According to r2SCAN meta-GGA, Ba3AgTl2 [Cmmm] has a states at Fermi level with spin-orbit coupling of 0.50 per eV per atom.

According to r2SCAN meta-GGA, Sc2PtSi [Amm2] has a states at Fermi level with spin-orbit coupling of 0.47 per eV per atom and a cohesive energy with spin-orbit coupling of 5.54 eV/atom.

According to r2SCAN meta-GGA, ReNbSi [Ima2, No. 46] has a states at Fermi level with spin-orbit coupling of 0.41 per eV per atom.

According to r²SCAN+rVV10, Ba2Ag4GeBi3 [P-4m2] has a states at Fermi level with spin-orbit coupling of 0.35 per eV per atom.

According to r2SCAN meta-GGA, GaZnPt [P4<sub>2</sub>/mmc, No. 131] has a states at Fermi level with spin-orbit coupling of 0.37 per eV per atom.

At the r2SCAN meta-GGA level, Am<sub>3</sub>Si<sub>4</sub> [Immm, No. 71] shows a states at Fermi level with spin-orbit coupling of 1.00 per eV per atom.

At the r2SCAN meta-GGA level, InAu<sub>3</sub>Ca<sub>2</sub>Ge<sub>4</sub> [P-4m2, No. 115] shows a states at Fermi level with spin-orbit coupling of 0.23 per eV per atom.

According to r2SCAN meta-GGA, Bi<sub>4</sub>Pd<sub>3</sub> [C2/m, No. 12] has a states at Fermi level with spin-orbit coupling of 0.39 per eV per atom.